Ti$_{3}$AuH$_{3}$ (titanium gold hydride) (#223), Bi at the Ti position, site fraction 1/12 / HSE06 hybrid DFT / near-Fermi-level density of states (DOS, window half-width ≈ 0.4 eV): 0.384 states/eV per atom
ZrB12 (Fm-3m) / r2SCAN+SOC / near-Fermi-level density of states (DOS, window half-width ≈ 0.4 eV): 0.096 states/eV per atom